DFT results

DFT-r2SCAN run on MoSi2-type PdZr2 finished: density ρ = 7.98 g/cm³, ΔE vs. competing phases = -34 meV per atom, crystal binding energy relative to isolated atoms = 5.64 eV/atom, DOS(EF) = 0.61 per eV per atom; vs observed: PdZr2 (amorphous): density 7.85 g/cm³ (melt-spun metallic glass, nominal composition)
Boltzmann equation in r²SCAN, with Hg's mass set to 89.2 run on CuHgInTe3 (C2221), temperature: 300, mass of: Hg, mass: 89.2 (remark: without scattering by electrons) finished: r2SCAN Boltzmann-transport lattice thermal conductivity κ_lat at 300 K, averaged over x, y and z, with the mass of one element artificially changed = 2.51 W/(m K), largest principal value of the r2SCAN BTE lattice thermal conductivity tensor at 300 K with the mass of one element artificially altered = 2.81 W/(m K), lattice thermal conductivity along the least conductive direction at 300 K (BTE, r2SCAN, one element's atomic mass modified) = 1.98 W/(m K), κL,max/κL,min at 300 K (r²SCAN, BTE, mass of one element modified) = 1.42, orientationally averaged lattice thermal conductivity κl at 300 K with monoisotopic elements and mass substitution on one species (Peierls–Boltzmann equation, r2SCAN) = 2.52 W/(m K), r2SCAN phonon thermal conductivity in the a direction at 300 K from Boltzmann transport theory with one element's mass artificially altered = 1.98 W/(m K)
Meep, on r²SCAN+rVV10 run on Pb3Y (#221) finished: wire-grid PER at 365 nm = 26.5 dB, wire grid polarizer transmission (365 nm) = 70 %
DFT-HSE06 run on Mg5SeS4 (#166), temperature: 300 finished: BTE-predicted c-direction phonon thermal conductivity κph at 300 K in HSE06 = 4.61 W/(m K), ΔκL/κL from natural to isotopically pure composition (HSE06, 300 K) = 2.46 %
time-dependent r²SCAN run on FeB-type PtY (#62) finished: energy loss at the strongest EEL peak by time-dependent density functional theory = 14.1 eV
r²SCAN+rVV10 run on In2PbTe (I-42d), (112) surface finished: γ_surf = 0.46 J/m2
DFT-r2SCAN run on AlZr4C2 (#63) finished: magnetization M = 0.00 Bohr magnetons per atom
DD-r²SCANH with spin-orbit coupling run on Ag2SO4 (Fd-3m) finished: DD-r2SCANH minimum direct gap minus fundamental gap = 0.00 eV
DFT-r2SCAN run on BaCu4O4 (P4/nbm) finished: ⟨ε2^inter⟩ (λ = 800–2500 nm) = 5.3, volume-normalized absorption cross-section of a small spherical particle in water, averaged over λ = 700–1350 nm = 8.7 μm² per μm³, volume-normalized absorption cross-section of a small spherical particle in water, averaged over λ = 400–700 nm = 9.4 μm² per μm³
DFT-r2SCAN run on Y3RuO6 (R-3), (31-42) surface (remark: may be polar) finished: γ_surf = 1.36 J/m2
DFT-r2SCAN run on ullmannite-type IrSbS (110) surface finished: γ_surf = 1.62 J/m2
DFT-HSE06 run on Zr3Sc4O12 (#2) finished: BTE-calculated κ_latt in the direction of easiest heat flow at 300 K (DFT-HSE06) = 3.98 W/(m K)
DFT-r2SCAN run on moissanite-6H (SiC) finished: r2SCAN-BTE phonon thermal conductivity at 300 K, maximised over all directions = 420.59 W/(m K)
DFT-r2SCAN run on Gd4NaS5 (#71) finished: cell volume per atom = 22.0 Å³ per atom
DFT-r2SCAN run on TaNdCa2O6 (111) surface (#7) finished: γ_surf = 1.28 J/m2
r²SCAN+U run on FeMn2SbO6 (#14) finished: B0 = 186 GPa